formula	symmetry	system	method	result
Tl2HfSeS2	P21/m	(001)-oriented surface	r2SCAN+rVV10	ionization potential (IP) 4.34 eV
Zr5InBi3	P63/mcm	-	r2SCAN+rVV10	shear modulus 59 GPa; Young's modulus 150 GPa
RbLuO2	R-3m	-	r2SCAN	bulk modulus B0 94 GPa
AlSiS	R-3m	-	HSE06	theoretical band-gap energy 1.56 eV